Relaxed structures from a DFT study of Ge on Si's site next to interstitial Si in Si (Fd-3m)

They can include metastable forms and reference structures, such as a clean host or a free molecule. Learned potentials proposed many of the starting structures, and made any amorphous part.

A periodic cell (GeSi216), relaxed in HSE06:
217
Lattice="16.3327 0 0 0 0 16.3327 0 -16.3327 0" pbc="T T T"
Si 11.569 -15.652 0.677
Si 0.686 -15.647 0.687
Si 6.15 -15.644 0.706
Si 3.408 -12.917 0.697
Si 8.852 -12.925 0.679
Si 14.293 -12.927 0.68
Si 0.684 -10.203 0.685
Si 6.127 -10.204 0.683
Si 11.571 -10.203 0.676
Si 3.405 -7.484 0.682
Si 8.848 -7.484 0.679
Si 14.292 -7.493 0.685
Si 0.683 -4.766 0.682
Si 6.126 -4.763 0.681
Si 11.567 -4.765 0.677
Si 3.413 -2.04 0.693
Si 8.848 -2.043 0.68
Si 14.292 -2.043 0.681
Si 4.768 -14.288 2.049
Si 10.208 -14.29 2.037
Si 15.652 -14.287 2.042
Si 7.487 -11.568 2.042
Si 12.929 -11.564 2.035
Si 15.651 -8.854 2.041
Si 4.764 -8.845 2.044
Si 10.208 -8.846 2.039
Si 2.042 -6.126 2.043
Si 7.486 -6.125 2.041
Si 12.928 -6.127 2.037
Si 4.767 -3.407 2.047
Si 10.205 -3.407 2.036
Si 15.652 -3.406 2.041
Si 2.044 -0.68 2.046
Si 7.49 -0.683 2.046
Si 12.928 -0.681 2.037
Si 2.044 -11.559 2.051
Si 3.403 -15.651 3.406
Si 8.831 -15.647 3.387
Si 14.286 -15.648 3.397
Si 0.679 -12.925 3.402
Si 6.124 -12.925 3.407
Si 11.567 -12.922 3.391
Si 3.403 -10.202 3.409
Si 8.846 -10.205 3.401
Si 14.289 -10.209 3.4
Si 0.68 -7.497 3.393
Si 6.124 -7.484 3.404
Si 11.567 -7.485 3.401
Si 3.403 -4.765 3.404
Si 8.846 -4.764 3.401
Si 14.288 -4.767 3.397
Si 0.679 -2.044 3.401
Si 6.124 -2.043 3.404
Si 11.559 -2.042 3.39
Si 12.92 -14.284 4.748
Si 15.646 -6.146 4.742
Si 12.92 -3.403 4.749
Si 10.169 -0.686 4.725
Si 2.041 -14.285 4.76
Si 7.481 -14.29 4.763
Si 4.762 -11.566 4.767
Si 10.204 -11.569 4.76
Si 15.648 -11.567 4.761
Si 12.926 -8.851 4.759
Si 2.039 -8.846 4.767
Si 7.484 -8.846 4.763
Si 4.759 -6.127 4.766
Si 10.207 -6.125 4.762
Si 2.036 -3.409 4.761
Si 7.48 -3.407 4.76
Si 4.761 -0.683 4.765
Si 15.642 -0.684 4.753
Si 6.121 -15.652 6.125
Si 0.671 -15.647 6.107
Si 11.495 -15.631 6.05
Si 3.4 -12.929 6.127
Si 8.836 -12.922 6.122
Si 14.285 -12.928 6.116
Si 0.678 -10.209 6.124
Si 6.121 -10.203 6.126
Si 11.566 -10.211 6.121
Si 3.398 -7.486 6.129
Si 8.845 -7.485 6.123
Si 14.288 -7.493 6.118
Si 0.673 -4.793 6.093
Si 6.122 -4.765 6.122
Si 11.566 -4.762 6.122
Si 3.4 -2.049 6.125
Si 8.835 -2.042 6.115
Si 14.259 -2.024 6.109
Si 15.609 -3.435 7.435
Si 12.845 -0.63 7.4
Si 4.764 -14.288 7.487
Si 10.193 -14.284 7.475
Si 15.66 -14.278 7.47
Si 2.041 -11.567 7.487
Si 7.479 -11.564 7.484
Si 12.928 -11.57 7.484
Si 10.204 -8.851 7.482
Si 4.76 -8.846 7.488
Si 15.651 -8.848 7.484
Si 2.04 -6.122 7.484
Si 7.482 -6.127 7.484
Si 12.924 -6.137 7.479
Si 4.765 -3.406 7.487
Si 10.194 -3.403 7.476
Si 7.482 -0.681 7.484
Si 2.052 -0.648 7.467
Si 14.193 -15.58 8.748
Si 0.756 -2.149 8.722
Si 8.841 -15.648 8.842
Si 0.679 -12.928 8.849
Si 6.125 -12.927 8.848
Si 11.56 -12.928 8.84
Si 8.844 -10.209 8.845
Si 14.29 -10.208 8.845
Si 0.683 -7.488 8.843
Si 6.13 -7.493 8.847
Si 11.562 -7.493 8.844
Si 3.423 -4.78 8.847
Si 8.842 -4.768 8.843
Si 14.287 -4.786 8.843
Si 6.125 -2.044 8.848
Si 11.554 -2.024 8.814
Si 3.414 -15.651 8.857
Si 3.404 -10.209 8.85
Si 14.802 -1.406 9.357
Si 2.076 -14.259 10.201
Si 7.487 -14.287 10.208
Si 12.914 -14.278 10.215
Si 4.775 -11.56 10.213
Si 10.205 -11.567 10.203
Si 15.653 -11.566 10.208
Si 7.485 -8.854 10.207
Si 2.043 -8.847 10.208
Si 12.929 -8.848 10.207
Si 4.776 -6.137 10.211
Si 10.186 -6.146 10.202
Si 15.652 -6.138 10.207
Si 2.072 -3.414 10.236
Si 7.485 -3.406 10.207
Si 12.88 -3.435 10.164
Si 4.774 -0.682 10.218
Si 10.197 -0.684 10.198
Ge 0.211 -1.392 11.099
Si 6.132 -15.647 11.575
Si 11.552 -15.647 11.559
Si 3.425 -12.915 11.578
Si 8.846 -12.925 11.568
Si 14.294 -12.928 11.568
Si 0.683 -10.207 11.571
Si 6.13 -10.203 11.572
Si 11.569 -10.209 11.566
Si 3.406 -7.488 11.57
Si 8.837 -7.497 11.569
Si 14.288 -7.488 11.572
Si 0.68 -4.777 11.568
Si 6.127 -4.766 11.571
Si 11.537 -4.793 11.562
Si 14.166 -2.148 11.644
Si 3.417 -2.019 11.602
Si 8.845 -2.044 11.567
Si 0.828 -15.516 11.717
Si 4.787 -14.278 12.943
Si 10.205 -14.285 12.93
Si 2.045 -11.566 12.934
Si 7.495 -11.559 12.932
Si 12.932 -11.567 12.929
Si 4.767 -8.846 12.933
Si 10.212 -8.845 12.927
Si 15.653 -8.847 12.931
Si 2.044 -6.13 12.932
Si 7.488 -6.126 12.93
Si 12.928 -6.122 12.928
Si 4.776 -3.4 12.939
Si 10.206 -3.409 12.925
Si 7.49 -0.68 12.932
Si 12.912 -0.648 12.94
Si 15.646 -14.258 12.964
Si 15.68 -3.414 12.961
Si 2.156 -0.613 13.044
Si 8.85 -15.651 14.292
Si 14.302 -15.651 14.302
Si 0.69 -12.915 14.313
Si 6.142 -12.917 14.297
Si 11.572 -12.929 14.289
Si 3.407 -10.206 14.295
Si 8.854 -10.201 14.292
Si 14.295 -10.209 14.292
Si 0.682 -7.488 14.294
Si 6.126 -7.484 14.293
Si 11.574 -7.486 14.286
Si 3.404 -4.76 14.292
Si 8.849 -4.765 14.292
Si 14.292 -4.78 14.311
Si 0.713 -2.019 14.305
Si 6.137 -2.04 14.301
Si 11.569 -2.049 14.288
Si 3.498 -15.616 14.386
Si 12.932 -8.846 15.648
Si 10.211 -6.127 15.648
Si 10.21 -0.683 15.65
Si 2.054 -14.278 15.675
Si 7.494 -14.288 15.656
Si 12.931 -14.288 15.653
Si 4.768 -11.566 15.656
Si 10.212 -11.566 15.65
Si 15.657 -11.56 15.663
Si 2.045 -8.846 15.655
Si 7.488 -8.845 15.653
Si 4.764 -6.123 15.653
Si 15.655 -6.137 15.664
Si 2.051 -3.4 15.665
Si 7.492 -3.407 15.655
Si 12.932 -3.406 15.653
Si 4.815 -0.684 15.703
Si 15.663 -0.682 15.663

A periodic cell (GeSi216, charge +2), relaxed in HSE06:
217
Lattice="16.3327 0 0 0 0 16.3327 0 -16.3327 0" pbc="T T T"
Si 0.682 -15.654 0.682
Si 6.123 -15.654 0.682
Si 11.574 -15.654 0.681
Si 3.402 -12.934 0.683
Si 8.849 -12.933 0.682
Si 14.295 -12.934 0.681
Si 0.682 -10.213 0.682
Si 6.124 -10.212 0.683
Si 11.573 -10.212 0.681
Si 3.402 -7.488 0.682
Si 8.849 -7.488 0.682
Si 14.295 -7.488 0.682
Si 0.682 -4.763 0.682
Si 6.124 -4.763 0.681
Si 11.573 -4.763 0.682
Si 3.402 -2.041 0.681
Si 8.849 -2.041 0.682
Si 14.295 -2.041 0.682
Si 4.763 -14.294 2.042
Si 10.21 -14.296 2.036
Si 15.655 -14.294 2.042
Si 2.042 -11.573 2.042
Si 7.484 -11.576 2.039
Si 12.935 -11.573 2.039
Si 4.761 -8.852 2.04
Si 10.211 -8.85 2.037
Si 15.659 -8.849 2.038
Si 2.038 -6.127 2.037
Si 7.486 -6.126 2.037
Si 12.936 -6.124 2.04
Si 4.763 -3.402 2.039
Si 10.213 -3.4 2.039
Si 15.657 -3.402 2.04
Si 2.043 -0.681 2.042
Si 7.488 -0.678 2.038
Si 12.934 -0.68 2.041
Si 3.402 -15.653 3.402
Si 8.848 -15.65 3.397
Si 14.295 -15.655 3.401
Si 0.683 -12.934 3.402
Si 6.125 -12.935 3.401
Si 11.578 -12.943 3.392
Si 3.401 -10.211 3.401
Si 8.853 -10.216 3.391
Si 14.305 -10.216 3.392
Si 0.682 -7.488 3.402
Si 6.122 -7.484 3.393
Si 11.575 -7.492 3.393
Si 3.391 -4.759 3.391
Si 8.845 -4.762 3.392
Si 14.299 -4.765 3.397
Si 0.682 -2.041 3.401
Si 6.12 -2.033 3.393
Si 11.573 -2.04 3.399
Si 10.202 -11.593 4.742
Si 7.469 -8.872 4.742
Si 12.954 -8.841 4.743
Si 4.741 -6.134 4.74
Si 10.226 -6.109 4.746
Si 7.497 -3.383 4.743
Si 2.042 -14.294 4.763
Si 7.484 -14.296 4.76
Si 12.935 -14.296 4.762
Si 4.756 -11.58 4.756
Si 15.658 -11.573 4.762
Si 2.04 -8.852 4.761
Si 15.657 -6.124 4.761
Si 2.04 -3.402 4.762
Si 12.946 -3.395 4.75
Si 4.763 -0.679 4.763
Si 10.214 -0.672 4.754
Si 15.656 -0.68 4.762
Si 0.683 -15.654 6.123
Si 6.124 -15.653 6.123
Si 11.574 -15.653 6.122
Si 3.401 -12.935 6.125
Si 8.853 -12.943 6.121
Si 14.305 -12.943 6.119
Si 11.639 -10.278 6.058
Si 0.683 -10.212 6.123
Si 6.117 -10.221 6.117
Si 3.394 -7.484 6.122
Si 8.849 -7.496 6.069
Si 14.303 -7.492 6.122
Si 0.682 -4.763 6.123
Si 11.589 -4.758 6.107
Si 6.056 -4.698 6.056
Si 3.393 -2.033 6.12
Si 8.845 -2.022 6.113
Si 14.297 -2.04 6.124
Si 10.272 -8.917 7.424
Si 7.405 -6.088 7.405
Si 10.26 -3.354 7.437
Si 4.761 -14.296 7.484
Si 10.211 -14.298 7.485
Si 15.661 -14.296 7.486
Si 2.039 -11.576 7.483
Si 7.469 -11.591 7.469
Si 12.954 -11.593 7.495
Si 4.743 -8.872 7.468
Si 15.66 -8.85 7.486
Si 2.037 -6.126 7.486
Si 12.951 -6.109 7.47
Si 4.743 -3.383 7.497
Si 15.657 -3.4 7.483
Si 2.039 -0.678 7.487
Si 7.487 -0.675 7.487
Si 12.943 -0.672 7.482
Si 3.398 -15.65 8.848
Si 8.849 -15.652 8.848
Si 14.299 -15.65 8.848
Si 0.682 -12.933 8.848
Si 11.575 -12.943 8.844
Si 8.848 -10.265 8.848
Si 14.306 -10.216 8.844
Si 0.682 -7.488 8.848
Si 6.069 -7.496 8.849
Si 8.849 -7.478 8.848
Si 11.628 -7.496 8.848
Si 3.393 -4.762 8.844
Ge 8.849 -4.682 8.848
Si 0.682 -2.041 8.848
Si 6.113 -2.022 8.844
Si 6.122 -12.943 8.852
Si 3.391 -10.216 8.853
Si 14.305 -4.762 8.852
Si 11.584 -2.022 8.852
Si 2.036 -14.296 10.21
Si 7.486 -14.298 10.211
Si 12.936 -14.296 10.212
Si 4.743 -11.593 10.202
Si 10.228 -11.591 10.227
Si 15.658 -11.576 10.213
Si 2.037 -8.85 10.211
Si 12.954 -8.872 10.228
Si 4.746 -6.109 10.226
Si 15.66 -6.126 10.211
Si 2.04 -3.4 10.213
Si 12.954 -3.383 10.2
Si 4.754 -0.672 10.214
Si 10.21 -0.675 10.21
Si 15.659 -0.678 10.209
Si 7.425 -8.917 10.272
Si 10.292 -6.088 10.291
Si 7.438 -3.355 10.259
Si 0.682 -15.654 11.573
Si 6.123 -15.653 11.574
Si 11.573 -15.653 11.573
Si 3.392 -12.943 11.577
Si 8.844 -12.943 11.575
Si 14.296 -12.935 11.572
Si 6.058 -10.278 11.638
Si 0.681 -10.212 11.573
Si 11.58 -10.221 11.58
Si 3.394 -7.492 11.574
Si 8.848 -7.496 11.627
Si 14.304 -7.484 11.574
Si 0.683 -4.763 11.573
Si 6.108 -4.758 11.589
Si 11.641 -4.698 11.641
Si 3.4 -2.04 11.572
Si 8.852 -2.022 11.584
Si 14.304 -2.032 11.577
Si 4.762 -14.296 12.935
Si 10.213 -14.296 12.936
Si 15.655 -14.294 12.934
Si 2.039 -11.573 12.934
Si 12.941 -11.58 12.94
Si 15.657 -8.852 12.936
Si 2.04 -6.124 12.936
Si 4.751 -3.395 12.946
Si 15.658 -3.402 12.934
Si 2.041 -0.68 12.934
Si 7.483 -0.672 12.942
Si 12.934 -0.679 12.933
Si 7.495 -11.593 12.954
Si 10.228 -8.872 12.954
Si 4.743 -8.841 12.953
Si 7.471 -6.109 12.951
Si 12.956 -6.134 12.956
Si 10.2 -3.383 12.954
Si 3.402 -15.655 14.295
Si 8.849 -15.65 14.299
Si 14.295 -15.653 14.294
Si 0.681 -12.934 14.295
Si 6.119 -12.943 14.305
Si 11.572 -12.935 14.296
Si 3.393 -10.216 14.304
Si 8.844 -10.216 14.305
Si 14.296 -10.211 14.295
Si 0.682 -7.488 14.295
Si 6.122 -7.492 14.303
Si 11.575 -7.484 14.303
Si 3.398 -4.765 14.299
Si 8.852 -4.762 14.304
Si 14.306 -4.759 14.306
Si 0.683 -2.041 14.295
Si 6.124 -2.04 14.297
Si 11.577 -2.032 14.303
Si 2.042 -14.294 15.654
Si 7.487 -14.296 15.661
Si 12.934 -14.294 15.655
Si 4.763 -11.573 15.658
Si 10.213 -11.576 15.657
Si 15.655 -11.573 15.655
Si 7.486 -8.85 15.66
Si 12.936 -8.852 15.656
Si 2.038 -8.849 15.658
Si 4.761 -6.124 15.657
Si 10.211 -6.126 15.66
Si 15.659 -6.127 15.659
Si 2.04 -3.402 15.657
Si 7.484 -3.4 15.657
Si 12.934 -3.402 15.657
Si 4.763 -0.68 15.656
Si 10.209 -0.678 15.658
Si 15.654 -0.681 15.654

A periodic cell (GeSi216, charge +1, net moment 1 μB), relaxed in HSE06:
217
Lattice="16.3327 0 0 0 0 16.3327 0 -16.3327 0" pbc="T T T"
Si 11.566 -15.656 0.675
Si 0.685 -15.647 0.689
Si 6.16 -15.643 0.715
Si 3.41 -12.912 0.699
Si 8.851 -12.926 0.68
Si 14.29 -12.934 0.675
Si 0.682 -10.205 0.681
Si 6.126 -10.205 0.681
Si 11.569 -10.207 0.677
Si 3.403 -7.489 0.679
Si 8.846 -7.487 0.678
Si 14.288 -7.488 0.677
Si 0.679 -4.769 0.682
Si 6.125 -4.767 0.68
Si 11.561 -4.767 0.677
Si 3.413 -2.041 0.694
Si 8.848 -2.044 0.679
Si 14.288 -2.047 0.681
Si 4.768 -14.288 2.049
Si 10.207 -14.293 2.036
Si 15.65 -14.288 2.041
Si 2.042 -11.557 2.05
Si 7.485 -11.569 2.04
Si 12.927 -11.572 2.032
Si 15.649 -8.851 2.031
Si 4.763 -8.847 2.042
Si 10.205 -8.849 2.037
Si 2.041 -6.131 2.039
Si 7.484 -6.128 2.039
Si 12.924 -6.128 2.034
Si 4.767 -3.41 2.046
Si 10.203 -3.408 2.036
Si 15.649 -3.408 2.038
Si 2.043 -0.681 2.044
Si 12.925 -0.683 2.036
Si 7.499 -0.686 2.054
Si 3.403 -15.651 3.402
Si 14.284 -15.652 3.394
Si 8.842 -15.649 3.397
Si 0.678 -12.924 3.397
Si 6.125 -12.926 3.406
Si 11.565 -12.928 3.392
Si 3.404 -10.204 3.409
Si 8.844 -10.208 3.399
Si 14.286 -10.207 3.389
Si 0.68 -7.502 3.388
Si 6.123 -7.487 3.401
Si 11.564 -7.487 3.396
Si 3.402 -4.77 3.399
Si 8.843 -4.766 3.398
Si 14.285 -4.77 3.394
Si 0.678 -2.047 3.396
Si 6.124 -2.044 3.403
Si 11.56 -2.045 3.391
Si 15.649 -11.559 4.75
Si 15.64 -6.155 4.734
Si 12.918 -3.408 4.75
Si 10.183 -0.689 4.738
Si 15.644 -0.685 4.748
Si 2.042 -14.284 4.754
Si 7.481 -14.293 4.762
Si 12.921 -14.29 4.75
Si 4.762 -11.568 4.766
Si 10.202 -11.573 4.757
Si 12.922 -8.855 4.752
Si 2.039 -8.848 4.765
Si 7.482 -8.849 4.76
Si 4.76 -6.13 4.762
Si 10.202 -6.128 4.757
Si 2.035 -3.411 4.754
Si 7.481 -3.408 4.758
Si 4.759 -0.683 4.761
Si 6.12 -15.656 6.121
Si 0.671 -15.647 6.097
Si 11.52 -15.644 6.075
Si 3.4 -12.931 6.124
Si 8.837 -12.928 6.12
Si 14.28 -12.912 6.1
Si 0.678 -10.211 6.122
Si 6.121 -10.207 6.124
Si 11.56 -10.211 6.115
Si 3.401 -7.49 6.123
Si 8.841 -7.487 6.119
Si 14.285 -7.501 6.113
Si 0.68 -4.81 6.079
Si 6.122 -4.767 6.116
Si 11.563 -4.768 6.118
Si 3.396 -2.05 6.117
Si 8.836 -2.045 6.115
Si 14.272 -2.037 6.105
Si 15.668 -14.254 7.443
Si 15.607 -3.481 7.408
Si 12.866 -0.67 7.421
Si 4.76 -14.296 7.481
Si 10.195 -14.29 7.476
Si 2.043 -11.569 7.485
Si 7.477 -11.571 7.482
Si 12.924 -11.565 7.479
Si 10.197 -8.855 7.477
Si 15.649 -8.852 7.48
Si 4.761 -8.849 7.485
Si 2.037 -6.133 7.479
Si 7.479 -6.127 7.479
Si 12.915 -6.148 7.47
Si 4.767 -3.402 7.476
Si 10.195 -3.408 7.473
Si 2.035 -0.661 7.459
Si 7.481 -0.683 7.48
Si 14.154 -15.515 8.709
Si 0.683 -2.138 8.699
Si 3.407 -15.666 8.847
Si 8.839 -15.652 8.839
Si 0.678 -12.925 8.85
Si 6.12 -12.934 8.845
Si 11.545 -12.912 8.835
Si 3.404 -10.21 8.847
Si 8.834 -10.207 8.841
Si 14.287 -10.209 8.842
Si 0.681 -7.495 8.841
Si 6.122 -7.488 8.844
Si 11.558 -7.501 8.84
Si 3.42 -4.777 8.825
Si 8.839 -4.77 8.84
Si 14.28 -4.803 8.835
Si 6.126 -2.046 8.843
Si 11.55 -2.037 8.827
Si 15.122 -1.018 9.676
Si 2.082 -14.265 10.192
Si 7.486 -14.288 10.205
Si 12.888 -14.254 10.223
Si 4.774 -11.562 10.208
Si 10.195 -11.559 10.204
Si 15.651 -11.564 10.206
Si 2.042 -8.851 10.206
Si 7.476 -8.851 10.204
Si 12.925 -8.852 10.204
Si 10.179 -6.155 10.195
Si 4.765 -6.13 10.208
Si 15.65 -6.144 10.205
Si 12.853 -3.481 10.162
Si 2.061 -3.414 10.215
Si 7.483 -3.408 10.204
Si 4.779 -0.678 10.21
Si 10.193 -0.685 10.199
Ge 0.438 -1.513 11.326
Si 6.134 -15.647 11.573
Si 11.542 -15.647 11.558
Si 3.422 -12.915 11.576
Si 8.842 -12.924 11.565
Si 14.295 -12.926 11.566
Si 0.681 -10.208 11.569
Si 6.127 -10.205 11.57
Si 11.567 -10.211 11.566
Si 3.403 -7.491 11.566
Si 8.833 -7.502 11.568
Si 14.286 -7.495 11.569
Si 0.68 -4.787 11.568
Si 6.127 -4.769 11.567
Si 11.524 -4.81 11.568
Si 14.144 -2.138 11.571
Si 3.437 -2.024 11.597
Si 8.841 -2.047 11.565
Si 0.86 -15.498 11.748
Si 4.795 -14.269 12.936
Si 10.199 -14.284 12.93
Si 2.042 -11.568 12.93
Si 7.495 -11.557 12.93
Si 12.93 -11.569 12.93
Si 15.651 -8.851 12.929
Si 4.764 -8.848 12.929
Si 10.209 -8.849 12.927
Si 2.045 -6.137 12.933
Si 7.484 -6.131 12.929
Si 12.924 -6.133 12.925
Si 4.781 -3.411 12.945
Si 10.199 -3.411 12.923
Si 15.659 -3.415 12.949
Si 7.489 -0.681 12.931
Si 12.904 -0.661 12.923
Si 15.637 -14.265 12.969
Si 2.204 -0.604 13.091
Si 8.847 -15.651 14.291
Si 14.292 -15.666 14.295
Si 0.688 -12.915 14.31
Si 6.144 -12.912 14.298
Si 11.569 -12.931 14.288
Si 3.403 -10.207 14.291
Si 8.854 -10.204 14.292
Si 14.292 -10.21 14.292
Si 0.678 -7.491 14.291
Si 6.124 -7.489 14.291
Si 11.568 -7.491 14.289
Si 3.404 -4.77 14.292
Si 8.844 -4.77 14.29
Si 14.27 -4.777 14.308
Si 11.562 -2.05 14.283
Si 0.709 -2.024 14.325
Si 6.139 -2.041 14.301
Si 3.531 -15.583 14.418
Si 12.926 -14.296 15.648
Si 12.93 -8.849 15.648
Si 10.207 -6.13 15.647
Si 10.206 -0.683 15.647
Si 2.048 -14.269 15.683
Si 7.494 -14.288 15.656
Si 4.766 -11.564 15.654
Si 10.211 -11.568 15.65
Si 15.653 -11.562 15.661
Si 2.041 -8.848 15.652
Si 7.487 -8.847 15.651
Si 4.765 -6.129 15.653
Si 15.653 -6.13 15.653
Si 2.058 -3.412 15.669
Si 7.491 -3.41 15.655
Si 12.921 -3.402 15.655
Si 4.827 -0.689 15.715
Si 15.655 -0.678 15.667

A periodic cell (GeSi216), relaxed in HSE06:
217
Lattice="16.3327 0 0 0 0 16.3327 0 -16.3327 0" pbc="T T T"
Si 0.679 -15.65 0.678
Si 6.121 -15.654 0.683
Si 11.57 -15.644 0.672
Si 3.399 -12.929 0.678
Si 8.846 -12.935 0.682
Si 14.289 -12.928 0.675
Si 0.673 -10.208 0.672
Si 6.12 -10.207 0.682
Si 11.57 -10.209 0.679
Si 3.394 -7.484 0.683
Si 8.844 -7.483 0.681
Si 14.297 -7.485 0.683
Si 0.683 -4.76 0.683
Si 6.121 -4.76 0.679
Si 11.568 -4.759 0.682
Si 3.401 -2.04 0.68
Si 8.845 -2.033 0.684
Si 14.291 -2.038 0.678
Si 4.76 -14.291 2.039
Si 10.208 -14.294 2.036
Si 15.65 -14.288 2.037
Si 2.033 -11.568 2.033
Si 7.484 -11.571 2.036
Si 12.93 -11.569 2.04
Si 4.756 -8.845 2.037
Si 10.208 -8.847 2.037
Si 15.656 -8.846 2.038
Si 2.043 -6.121 2.042
Si 7.482 -6.121 2.039
Si 12.932 -6.124 2.037
Si 4.762 -3.4 2.042
Si 10.207 -3.395 2.037
Si 15.653 -3.398 2.037
Si 2.04 -0.678 2.039
Si 7.482 -0.682 2.043
Si 12.93 -0.671 2.032
Si 3.401 -15.652 3.401
Si 8.845 -15.652 3.39
Si 14.291 -15.649 3.399
Si 0.678 -12.929 3.399
Si 6.121 -12.929 3.397
Si 11.57 -12.937 3.395
Si 3.391 -10.207 3.391
Si 8.846 -10.212 3.393
Si 14.298 -10.208 3.396
Si 0.684 -7.484 3.393
Si 6.113 -7.482 3.393
Si 11.57 -7.485 3.396
Si 3.404 -4.762 3.403
Si 8.843 -4.753 3.393
Si 14.293 -4.76 3.394
Si 0.68 -2.04 3.401
Si 6.124 -2.045 3.406
Si 11.569 -2.03 3.39
Si 7.481 -14.3 4.748
Si 4.749 -11.569 4.749
Si 10.205 -11.58 4.748
Si 7.475 -8.851 4.737
Si 12.94 -8.845 4.749
Si 10.207 -6.114 4.741
Si 15.661 -6.12 4.748
Si 12.935 -3.388 4.745
Si 2.039 -14.291 4.759
Si 12.931 -14.291 4.762
Si 15.652 -11.569 4.762
Si 2.037 -8.845 4.755
Si 4.765 -6.12 4.764
Si 2.042 -3.4 4.761
Si 7.482 -3.408 4.768
Si 4.762 -0.681 4.762
Si 10.207 -0.672 4.75
Si 15.653 -0.677 4.759
Si 0.684 -15.654 6.121
Si 6.122 -15.651 6.121
Si 11.568 -15.653 6.119
Si 8.849 -12.951 6.102
Si 3.398 -12.929 6.12
Si 14.298 -12.936 6.123
Si 0.682 -10.207 6.119
Si 6.101 -10.198 6.1
Si 11.608 -10.249 6.093
Si 3.393 -7.482 6.113
Si 8.836 -7.482 6.076
Si 14.311 -7.488 6.102
Si 0.68 -4.76 6.121
Si 6.137 -4.782 6.137
Si 11.566 -4.74 6.094
Si 3.406 -2.045 6.124
Si 8.844 -2.026 6.107
Si 14.291 -2.036 6.12
Si 7.42 -11.628 7.42
Si 10.211 -8.848 7.385
Si 12.989 -6.061 7.422
Si 4.749 -14.3 7.481
Si 10.207 -14.296 7.481
Si 15.659 -14.295 7.483
Si 2.037 -11.571 7.484
Si 12.945 -11.585 7.495
Si 4.737 -8.851 7.475
Si 15.657 -8.846 7.481
Si 7.494 -6.172 7.494
Si 2.04 -6.121 7.482
Si 4.768 -3.408 7.482
Si 10.231 -3.358 7.452
Si 15.661 -3.387 7.481
Si 2.044 -0.682 7.481
Si 7.483 -0.678 7.482
Si 12.937 -0.671 7.483
Si 3.391 -15.652 8.845
Si 8.844 -15.652 8.844
Si 14.301 -15.652 8.846
Si 6.102 -12.951 8.849
Si 11.581 -12.956 8.844
Si 0.683 -12.935 8.846
Si 8.816 -10.363 8.815
Si 3.393 -10.212 8.846
Si 14.315 -10.22 8.844
Si 0.681 -7.483 8.844
Si 6.076 -7.482 8.836
Si 11.718 -7.457 8.815
Si 3.394 -4.753 8.843
Ge 8.838 -4.716 8.837
Si 14.312 -4.741 8.849
Si 0.684 -2.033 8.845
Si 6.107 -2.026 8.843
Si 11.578 -2.027 8.845
Si 9.607 -8.261 9.607
Si 2.036 -14.293 10.207
Si 7.481 -14.296 10.207
Si 12.942 -14.299 10.21
Si 4.748 -11.58 10.205
Si 10.209 -11.626 10.208
Si 15.659 -11.58 10.21
Si 2.038 -8.847 10.208
Si 7.385 -8.848 10.21
Si 12.982 -8.849 10.207
Si 4.742 -6.114 10.207
Si 15.657 -6.121 10.206
Si 10.231 -6.047 10.231
Si 2.037 -3.395 10.206
Si 7.452 -3.358 10.231
Si 12.942 -3.387 10.204
Si 4.751 -0.672 10.207
Si 10.208 -0.677 10.207
Si 15.658 -0.677 10.207
Si 11.518 -10.16 11.517
Si 6.119 -15.653 11.568
Si 11.57 -15.652 11.57
Si 0.673 -15.644 11.57
Si 8.844 -12.956 11.581
Si 3.395 -12.936 11.57
Si 14.279 -12.918 11.572
Si 0.679 -10.209 11.57
Si 6.094 -10.249 11.607
Si 3.397 -7.485 11.57
Si 14.313 -7.484 11.579
Si 0.682 -4.759 11.568
Si 6.094 -4.74 11.566
Si 11.614 -4.729 11.614
Si 3.39 -2.03 11.568
Si 8.845 -2.027 11.577
Si 14.299 -2.035 11.569
Si 8.815 -7.456 11.717
Si 4.762 -14.291 12.93
Si 10.21 -14.299 12.942
Si 15.643 -14.282 12.927
Si 2.04 -11.569 12.93
Si 7.495 -11.585 12.945
Si 12.898 -11.537 12.898
Si 4.75 -8.845 12.939
Si 15.659 -8.849 12.94
Si 2.038 -6.124 12.931
Si 12.948 -6.133 12.948
Si 4.745 -3.388 12.934
Si 10.204 -3.387 12.941
Si 15.653 -3.402 12.93
Si 2.033 -0.671 12.93
Si 7.484 -0.671 12.937
Si 12.93 -0.68 12.93
Si 10.207 -8.849 12.982
Si 7.422 -6.06 12.989
Si 8.846 -15.652 14.301
Si 3.399 -15.649 14.29
Si 14.289 -15.647 14.289
Si 0.676 -12.928 14.289
Si 6.124 -12.936 14.297
Si 11.572 -12.918 14.279
Si 3.396 -10.208 14.297
Si 8.844 -10.22 14.315
Si 14.279 -10.211 14.279
Si 0.683 -7.485 14.296
Si 6.102 -7.488 14.311
Si 11.579 -7.483 14.313
Si 3.395 -4.76 14.292
Si 14.3 -4.762 14.3
Si 8.849 -4.741 14.312
Si 0.678 -2.037 14.29
Si 6.12 -2.036 14.291
Si 11.57 -2.035 14.298
Si 2.038 -14.288 15.649
Si 12.927 -14.282 15.643
Si 15.643 -11.566 15.643
Si 15.649 -0.676 15.649
Si 7.484 -14.295 15.659
Si 4.763 -11.569 15.652
Si 10.21 -11.58 15.659
Si 2.038 -8.846 15.656
Si 7.482 -8.846 15.657
Si 12.941 -8.849 15.658
Si 4.749 -6.12 15.661
Si 10.207 -6.121 15.657
Si 15.658 -6.123 15.658
Si 2.038 -3.398 15.653
Si 7.481 -3.387 15.661
Si 12.931 -3.402 15.653
Si 4.76 -0.677 15.652
Si 10.207 -0.677 15.657
